When the ligand transfer F* + SnCl4 → Cl* + SnFCl3, which hands Cl to a top Si atom (originally bonded to 3 O and 1 F) on (101) surface of α-cristobalite SiO2 with 4.9 F/nm² (1.63 nm² surface cell) is calculated with transition-state theory on ωB97M-V//r2SCAN+rVV10 with a CCSD(T) cluster correction (remark: r2SCAN+rVV10 missed its lab check on barriers), the log10 of the rate per empty site in s⁻¹ for gas-phase reactant at 1 Torr crossing the barrier at 150 °C is -16.7, the log10 of the rate per empty site in s⁻¹ for gas-phase reactant at 1 Torr crossing the barrier at 250 °C is -13.5, the log10 of the rate per empty site in s⁻¹ for gas-phase reactant at 1 Torr crossing the barrier at 350 °C is -11.2, the log10 of the kinetic constant in s⁻¹ for the adsorbed molecule passing over the barrier at 150 °C is -9.1, the log10 of the kinetic constant in s⁻¹ for the adsorbed molecule passing over the barrier at 250 °C is -5.2 and the log10 of the kinetic constant in s⁻¹ for the adsorbed molecule passing over the barrier at 350 °C is -2.5.
We ran transition-state theory on RPBE//r2SCAN+rVV10 on the reaction GeH3SiH3(g) → GeH2SiH3* + H* (dissociative adsorption) at neighbouring atoms of two dimers in one row (bare Si and bare Si) on Si (001) 2x1 (clean surface) (2.36 nm² supercell) (remark: r2SCAN+rVV10 missed its lab check on barriers) and found that its log10 reaction rate (s⁻¹ per free site, from the gas, 1 Torr, 400 °C) is -1.7, its log10 reaction rate (s⁻¹ per free site, from the gas, 1 Torr, 600 °C) is -1.1, its log10 reaction rate (s⁻¹ per free site, from the gas, 1 Torr, 800 °C) is -0.7 and its log10 reaction rate (s⁻¹ per free site, from the gas, 1 Torr, 1000 °C) is -0.4.